Simulation summary

At the r2SCAN level, W3HfCs2O12 (P4_332) shows a volume of 16 Å³ per atom.

Experimentally, MgSiO3 (Pnma) has a density of 4.11 g/cm³ (orthorhombic perovskite, synthesized at high pressure). At the r2SCAN level, magnesium metasilicate perovskite shows a density of 4.10 g/cm³, an energy above competing phases of 201 meV/atom and a cohesive energy of 5.85 eV/atom.

At the r2SCAN+rVV10 level, GaAuNi (110) (P4mm) (no spin) shows a surface energy of 1.4 J/m².

According to HSE06, InCa4TlLi2O8 (P2) has a theoretical band gap with spin-orbit coupling of 3.36 eV.